Computed values

We ran HSE06 on a Na<sub>Hf</sub> center in HfO<sub>2</sub> (Pca2<sub>1</sub>, no. 29) (remark: the host's gap may be too narrow) and found that its transition level ε(3-/-) measured from the VBM is 1.52 eV and its transition level ε(3-/-) measured down from the CBM is 4.56 eV. When a Ba<sub>Si</sub> center in β-Si<sub>3</sub>N<sub>4</sub> (P6<sub>3</sub>/m, no. 176) is calculated with r2SCAN with HSE06 band edges + a polaron self-interaction correction (remark: the host's gap may be too narrow), the transition level ε(2-/-) measured from the VBM is 2.61 eV and the transition level ε(2-/-) measured down from the CBM is 3.16 eV. We ran G₀W₀@r2SCAN + r2SCAN relaxation energies on Nb on C's site in 3C-SiC (F-43m) (remark: less sure for a partly filled d or f shell; a charge may not be stable; not converged with the cell's size; not checked against measurements) and found that its transition level ε(+/2+) measured from the VBM is 0.89 eV. When Ti substituting for W in free-standing monolayer 2H-WS<sub>2</sub> is calculated with r2SCAN+rVV10 + SOC (remark: depends on the cell's size; such values missed their lab check), the transition level ε(0/+) measured from the VBM is -0.20 eV, the transition level ε(0/+) measured down from the CBM is 1.91 eV and the (+1/0) charge transition level relative to the vacuum level is -5.93 eV.